First-principles data

* Hf2MgO5 (space group Cmcm, No. 63): SevenNet-0+D3(BJ) (machine-learned potential) lowest optical-branch frequency at the BZ center (negative for an imaginary mode) 64.13 cm^-1
* anti-CdCl2-type Cs2O, (0001) plane strained biaxially by -1.2%: LDA (remark: without LO-TO splitting) highest optical phonon frequency at Γ 335 cm^-1